N replacing O near the interface of an amorphous Al2O3 layer on amorphous InGaZnO4, 2.7 Å into the amorphous InGaZnO4 from interface 2, at a site bonded to 1 Ga + 2 In + 1 Zn
functional: DFT-HSE06
remark: one site in one model; a metastable level; includes a wider rearrangement of the stack; this method missed its lab check; includes rebonding
E − E_V of amorphous InGaZnO4 for the vertical 0 → -1 transition: 2.72 eV
reorganization energy in the final charge state, q = 0 → -1: 1.43 eV
E − E_V of amorphous InGaZnO4 for the vertical -1 → 0 transition: 0.36 eV
reorganization energy in the final charge state, q = -1 → 0: 0.93 eV
total mass-weighted displacement, 0/-1: 9.5 amu^½ Å

interstitial-type O defect near the boundary of non-crystalline SiO2 on non-crystalline InGaZnO4, 4.7 Å into the amorphous InGaZnO4 from interface 1, bonded to 1 In + 1 O + 1 Zn at charge +2, bonded to 1 Ga + 1 In + 1 Zn at charge -2
functional: DFT-HSE06
remark: one site in one model; a metastable level; not converged with the cell's size; this method missed its lab check; includes rebonding
E − E_V of amorphous InGaZnO4 for the vertical -1 → -2 transition: 3.08 eV
reorganization energy in the final charge state, q = -1 → -2: 1.76 eV
total mass-weighted displacement, -1/-2: 8.0 amu^½ Å